DFT results

Formula; Symmetry; Case; Method; Result
InAl2As3; P3m1, No. 156; +0.8% [0001] uniaxial strain; PBE0; calculated bandgap energy 2.24 eV
RuNbO4; Cmmm, No. 65; -; DFT-PBE; "theoretical density 6.225 g/cm3; average distance from each atom to its closest neighbor 2.015 Å; cell length a 6.700 Å; cell length b 6.740 Å; cell length c 3.047 Å; mean bond length between the Ru site and its 6 nearest neighbours 2.036 Å"